DFT results

Cl2Zr, two-dimensional structure | PBEsol+SOC | electron affinity 2.97 eV